{"formula": "Pt2S3Se", "sg": "Pm", "case": "neutral S vacancy (site 2 of 3), 24-atom cell, from the pure elements", "xc": "r2SCAN+D3(BJ)", "defect formation energy [eV]": 2.19}
{"formula": "Ir₅CuAl₄", "sg": "P4/mmm", "xc": "DFT-HSE06", "theoretical E_gap [eV]": 0.00}
{"formula": "MgZnIn", "sg": "P6̄m2", "case": "(112̄0) surface plane, 13.9 Å slab", "xc": "DFT (LDA)", "DOS within ~0.2 eV of E_F [states/eV per atom]": 0.399}
{"formula": "LaAuS₂", "sg": "Pc", "case": "As_S defect (next to 2 Au), sublattice concentration 1/16", "xc": "optB88-vdW", "total spin moment per cell [Bohr magnetons]": 1}